formula	space group	system	functional	remark	result
ZrSe2O6	P-3m1	-	r²SCAN+D3(BJ)	-	mean electron mass 1.00 m_e
RbNa2MnO4	I-4	on the lattice of RbNa2ReO4	HSE06	-	mean electron mass 1.86 m_e
AgNi2InSb	P3m1	-	r²SCAN+rVV10	-	density of states within about 0.2 eV of the Fermi level 0.339 states/eV per atom
InNiF6	R-3	spins ferromagnetic	r²SCAN	-	net moment 0.1 μB/atom
YFeCo	Imma	-	GGA-PBEsol	-	volume 15 Å³/atom
Ba3Ag2Sb4	C2/m	-	GGA-PBEsol	-	energy of formation -0.7 eV/atom
Sr4As2ClBr	P-1	at 6 GPa	r²SCAN0	-	calculated band gap 1.6 eV
CoPt2Pd	P4/mmm	on the lattice of CoPt2Ni	r²SCAN	-	net moment 0.8 μB/atom
ZrNb2Pt	Ama2	at 6 GPa	r²SCAN-L	-	density of states within about 0.2 eV of the Fermi level 0.658 states/eV per atom
ordered MnPd2Si0.5Ge0.5	Amm2	spins alternating (010) planes	GGA-PBEsol	-	volume 14 Å³/atom
RhCoRu2Ni2	Cm	-	HSE06	doubtful: the run may have ended in a false, metastable or unconverged electronic or spin state	density of states within about 0.4 eV of the Fermi level 0.521 states/eV per atom; spin polarisation near the Fermi level -2.48 %; largest spin moment on one atom 2.326 μB
RuAgPtNiAl4	Pmmm	-	LDA	-	density of states within about 0.2 eV of the Fermi level 0.288 states/eV per atom
C4H16Cl6N2Pt	Immm	-	r²SCAN+D3(BJ)	-	lattice constant a 6.952 Å; lattice constant b 9.969 Å; lattice constant c 11.11 Å; density 2.157 g/cm³; mean distance to the nearest neighbour 1.375 Å; shortest distance from Pt to its first shell of neighbours 2.334 Å
Mo4IrCoSi2	P-4m2	-	PBEsol+DMFT	-	largest lasting moment of a d shell in the paramagnet 0.576 μB; largest instantaneous moment of a d shell 1.728 μB; mass enhancement of the quasiparticles 1.441
TiCr2Ag9	P4/mmm	on the lattice of TiCr2Pt9	r²SCAN	-	net moment 0.9 μB/atom
Y5ScGa2O2	Amm2	+3% shear strain between [010] and [100]	r²SCAN	-	mean distance to the nearest neighbour 2.487 Å; shortest distance from Y to its first shell of neighbours 2.417 Å; longest distance from Y to its first shell of neighbours 2.487 Å
Ti2VSi2	P4/mbm	on the lattice of Hf2VSi2	SCAN+rVV10	-	calculated band gap 0.0 eV
PtAuS2	P2/m	-	mBEEF	-	density of states within about 0.2 eV of the Fermi level 0.195 states/eV per atom
YV2Ru3	P4/mmm	-	MACE-MPA-0 (machine-learned potential)	-	volume 16 Å³/atom
ordered Sn0.5Si0.5SSe	C2/m	-	HSE06+D3(BJ)	-	calculated band gap 0.5 eV
Ag4InBi	F-43m	-	r²SCAN	-	density 9.995 g/cm³; mean distance to the nearest neighbour 2.967 Å; lattice constant a 7.947 Å; mean distance from the In site to its 16 nearest neighbours 3.331 Å
ZrSnSSe3	-	sheet, -1% uniaxial strain in its plane, at right angles to a shortest lattice vector	r²SCAN	-	lattice constant a 3.777 Å; lattice constant b 6.639 Å; mean distance to the nearest neighbour 2.618 Å; height between the outermost atoms 3.139 Å; shortest distance from Sn to its first shell of neighbours 2.657 Å; transverse strain in the plane 0.163 %
TiVPtS6	Cm	-1% biaxial strain in the (010) plane	r²SCAN+rVV10	-	largest spin moment on one atom 1.185 μB
Na2CdSiS4	I-42m	-	GGA-PBEsol	-	lowest optical phonon at the zone centre (negative if imaginary) 59.38 cm⁻¹; mean electronic relative permittivity 4.353; long-wavelength refractive index (mean over directions) 2.086; birefringence (extraordinary less ordinary index) -0.249